Calculated properties

## amorphous Ga₂O₃, Ga atom (bonded to 4 O; to 5 O without the defect; 2.36 Å from the defect) at an O vacancy (charge +2; the missing O was bonded to 3 Ga; nearest metals Ga at 2.4 Å, Ga at 2.5 Å, Ga at 2.7 Å, Ga at 3.1 Å and Ga at 3.7 Å)
r2SCAN results
remark: not checked against measurements; a learned potential made the glass; includes a lasting rearrangement of the glass; without the cell's charged background, about 0.2 eV higher per unit of positive charge; with the core hole its sign may differ
initial-state Ga 1s binding-energy shift (relative to its element's mean in the defect-free film): 0.64 eV
initial-state Ga 1s binding-energy shift (relative to the same atom without the defect): 0.52 eV

## amorphous In-Ga-Zn oxide (In:Ga:Zn = 1:4:1), Ga atom (bonded to 5 O; to 4 O without the defect; 2.50 Å from the defect) at an O vacancy (charge +2; the missing O was bonded to 3 In and 1 Ga; nearest metals In at 2.4 Å, In at 2.5 Å, In at 2.5 Å, Ga at 2.5 Å and Ga at 3.2 Å)
r2SCAN results
remark: not checked against measurements; a learned potential made the glass; includes a lasting rearrangement of the glass; without the cell's charged background, about 0.2 eV higher per unit of positive charge; with the core hole its sign may differ
initial-state Ga 1s binding-energy shift (relative to its element's mean in the defect-free film): 0.38 eV
initial-state Ga 1s binding-energy shift (relative to the same atom without the defect): 0.08 eV

## amorphous In-Ga-Zn oxide (In:Ga:Zn = 2:1:3), Ga atom (bonded to 4 O; 3.21 Å from the defect) at an O vacancy (charge +2; the missing O was bonded to 1 Ga and 3 Zn; nearest metals Zn at 2.2 Å, Ga at 2.2 Å, Zn at 2.2 Å, Zn at 2.6 Å and Ga at 3.2 Å)
r2SCAN results
remark: not checked against measurements; a learned potential made the glass; includes a lasting rearrangement of the glass; without the cell's charged background, about 0.2 eV higher per unit of positive charge; with the core hole its sign may differ
initial-state Ga 1s binding-energy shift (relative to its element's mean in the defect-free film): 0.28 eV
initial-state Ga 1s binding-energy shift (relative to the same atom without the defect): 0.02 eV

## amorphous Ga-Zn-O with Ga:Zn = 2:1, Ga atom (bonded to 4 O; 3.21 Å from the defect) at an O vacancy with one H 3.0 Å away (charge -1; as H on metal; the missing O was bonded to 2 Ga and 2 Zn; the metals nearest to the vacant site are Ga at 1.1 Å, Ga at 1.7 Å, Zn at 2.5 Å, Ga at 3.2 Å and Zn at 3.4 Å)
r2SCAN results
remark: not checked against measurements; a learned potential made the glass; metals trap two of the electrons; includes a lasting rearrangement of the glass; without the cell's charged background, about 0.2 eV higher per unit of positive charge; with the core hole its sign may differ
initial-state Ga 1s binding-energy shift (relative to its element's mean in the defect-free film): -0.16 eV
initial-state Ga 1s binding-energy shift (relative to the same atom without the defect): 0.09 eV

## amorphous Ga-Zn-O with Ga:Zn = 1:1, Ga atom (bonded to 4 O; 1.79 Å from the defect) at an O vacancy (charge +2; the missing O was bonded to 2 Ga and 1 Zn; nearest metals Ga at 1.8 Å, Zn at 2.5 Å, Ga at 2.6 Å, Ga at 2.7 Å and Ga at 3.4 Å)
r2SCAN results
remark: not checked against measurements; a learned potential made the glass; includes a lasting rearrangement of the glass; without the cell's charged background, about 0.2 eV higher per unit of positive charge; with the core hole its sign may differ
initial-state Ga 1s binding-energy shift (relative to its element's mean in the defect-free film): 0.49 eV
initial-state Ga 1s binding-energy shift (relative to the same atom without the defect): 0.46 eV

## a-In–Ga–Zn–O with cation ratio In:Ga:Zn = 2:3:1, Ga atom (bonded to 4 O; 3.65 Å from the defect) at an O vacancy (charge +2; the missing O was bonded to 3 In and 1 Ga; nearest metals In at 2.4 Å, In at 2.4 Å, In at 2.5 Å, Ga at 2.6 Å and Ga at 2.6 Å)
r2SCAN results
remark: not checked against measurements; a learned potential made the glass; includes a lasting rearrangement of the glass; without the cell's charged background, about 0.2 eV higher per unit of positive charge; with the core hole its sign may differ
initial-state Ga 1s binding-energy shift (relative to its element's mean in the defect-free film): 0.20 eV
initial-state Ga 1s binding-energy shift (relative to the same atom without the defect): -0.19 eV

## amorphous Ga-Zn-O with Ga:Zn = 5:1, Ga atom (bonded to 5 O; to 4 O without the defect; 3.33 Å from the defect) at interstitial H (charge -1; as a hydroxyl; nearest metals Zn at 2.5 Å, Ga at 2.5 Å, Ga at 2.5 Å, Ga at 2.6 Å and Ga at 2.8 Å)
r2SCAN results
remark: not checked against measurements; a learned potential made the glass; metals trap two of the electrons; includes a lasting rearrangement of the glass; without the cell's charged background, about 0.2 eV higher per unit of positive charge; with the core hole its sign may differ
initial-state Ga 1s binding-energy shift (relative to its element's mean in the defect-free film): -0.26 eV
initial-state Ga 1s binding-energy shift (relative to the same atom without the defect): -0.14 eV

## amorphous In-Ga-Zn oxide (In:Ga:Zn = 3:1:1), Ga atom (bonded to 4 O; 3.27 Å from the defect) at interstitial H (charge -1; as H on metal; nearest metals In at 1.9 Å, In at 1.9 Å, Ga at 3.2 Å, Ga at 3.3 Å and Ga at 3.3 Å)
r2SCAN results
remark: not checked against measurements; a learned potential made the glass; usually not the lowest form at this charge; without the cell's charged background, about 0.2 eV higher per unit of positive charge; with the core hole its sign may differ
initial-state Ga 1s binding-energy shift (relative to its element's mean in the defect-free film): 0.02 eV
initial-state Ga 1s binding-energy shift (relative to the same atom without the defect): -0.18 eV